With HISS+SOC, we obtain for the (11-20) surface of Cd2Zn2Se3Te in R3m (4.2 Å film) a calculated min. direct gap of 3.170 eV.
Calculations on MnZnF4 in P21/c with DFT-HSE06 (remark: not the ground state) yield a calculated E_g of 3.63 eV.
With DFT-r2SCAN, we obtain for the neutral V(Nb) defect in TaNb4Cu4Si4 in I4/m (26 atoms per supercell) an average DOS within approximately ±0.4 eV of the Fermi level of 0.389 states/eV per atom.
With DFT-HSE06, we obtain for CaRuGa2 (11-20) in R-3m (film thickness 10.5 Å) (remark: doubtful: it includes the strain energy of another functional's geometry) a surface formation energy of 1.32 J/m^2.
Calculations on MgAu2Bi in P4/mmm with HSE12s yield an average DOS within approximately ±0.2 eV of the Fermi level of 0.294 states/eV per atom and an average v_F of 10.06 10⁵ m/s.
With DFT-r2SCAN, we obtain for W2Ru3Pt in P1 a lattice constant a of 2.732 Å, a b lattice parameter of 4.762 Å, a lattice constant c of 7.289 Å, a density of 16.38 g/cm3, an average nearest-neighbor distance of 2.665 Å and an average distance from Pt to its 12 nearest neighbors of 2.773 Å.
With DFT-r2SCAN, we obtain for Rb2PoBr6 in Fm-3m a lattice constant a of 10.97 Å.
With HSE03, we obtain for Hf2Zr2NbN5 in I4mm a calculated E_g of 0.00 eV.
With r²SCAN+D3(BJ), we obtain for a neutral Ag vacancy in AgZn7Ga4 in P-3m1 (48-atom cell, from the pure elements) a defect formation enthalpy ΔH_f of 0.68 eV.
With DFT-HSE06, we obtain for TiV3 (100) in P4/nmm (film thickness 8.9 Å) an electron work function of 3.50 eV.
Calculations on the neutral Sr(i) defect in SrCa2YPd in P4/mmm (30 atoms per supercell) with DFT-r2SCAN yield a maximum atomic displacement in the host lattice of 2.106 Å.
With r²SCAN+SOC, we obtain for the neutral V(Al) defect in Sr5Ga2Al3Sn in P-6m2 (pure-element reservoirs, 33-atom supercell) (remark: doubtful: it includes the strain energy of another functional's geometry) a defect formation enthalpy ΔH_f of 1.66 eV.
With DFT-r2SCAN, we obtain for the S(As) defect in ordered In0.5Al0.5P0.5As0.5 in I212121 (1 in every 10 substituted) a lattice constant a of 5.789 Å, a b lattice parameter of 5.792 Å, a lattice constant c of 11.50 Å, an average nearest-neighbor distance at the 4-coordinate dopant site of 2.550 Å and a per-atom volume change ΔV/V_0 of -0.151 %.
With r²SCAN+rVV10, we obtain for Sn4SO2Se3Te2 in Pm (remark: doubtful: the cell and its end members may not have kept one structure) an energy of mixing ΔE_mix (reference states: Sn4S3Se3Te2 and Sn4O3Se3Te2, both in space group Pm) of 23.51 meV atom⁻¹.
Calculations on a (11-20) film of Mn2FeCo (about 7 Å thick, with Ni for the outermost Mn) with DFT (LDA) (remark: doubtful) yield a net spin moment of 0.77 μ_B/atom.
With DFT-r2SCAN, we obtain for TiAg2 in P6/mmm a V/N of 16.9 A^3/atom.
Calculations on orthorhombic SrGe2 with DFT-r2SCAN yield an enthalpy of formation of -0.56 eV/atom.
Calculations on ordered In0.2Ga0.4Al0.4P0.6Sb0.4 in C2 with DFT-PBEsol yield a direction-averaged hole mass m_h (harmonic mean) of 0.163 m0 and an energy of mixing ΔE_mix (reference states: In3Al2P3Sb2 and Ga3Al2P3Sb2, both in space group Imm2) of 2.845 meV atom⁻¹.
With DFT-PBEsol, we obtain for the Hg(Zn) defect in Ba2ZnAl2 in C2/m (1 in every 7 substituted) a substitutional energy of -0.48 eV.
Calculations on ordered Hf1.5Ti2.5CN2 in P1 with DFT-r2SCAN yield an enthalpy of formation of -1.41 eV/atom.
With DFT (LDA), we obtain for the (001) surface of Mg4CuGa in C2/c (7.2 Å film) an electron work function of 3.43 eV.
With optB88-vdW, we obtain for Zr3TiPd12 in P-3m1 an average DOS within approximately ±0.4 eV of the Fermi level of 0.294 states/eV per atom.
With PET-OMAD-S (machine-learned potential), we obtain for Sn2GeSi in Pm a G_H of 24.56 GPa, a modulus of elasticity (Hill average) of 63.88 GPa, a ν_VRH of 0.300, an empirically estimated Vickers hardness of 3.709 GPa, a longitudinal sound velocity v_l (polycrystalline) of 4.105 km s⁻¹ and a S-wave velocity of the polycrystalline material of 2.193 km s⁻¹.
Calculations on the neutral Ir(Fe) defect in Sc2Fe3Ir in R-3m (24 atoms per supercell) with DFT (LDA) yield an average DOS within approximately ±0.4 eV of the Fermi level of 0.952 states/eV per atom, a near-E_F spin polarization of -16.12 %, a net magnetic moment of the simulation cell (spin only) of 20.54 μB and a maximum atom-resolved spin moment of 2.065 μB.